Within r2SCAN+rVV10, BaGeO₃ (001) covered by TiSi₂ (001) (Fddd), lattice match 2 (remark: this method failed a lab check: work of separation) is found to have a work of separation of 0.765 J/m².
the InAlAs₂ (110)/Ta interface was studied in r²SCAN, where its interface energy equals 0.559 J/m².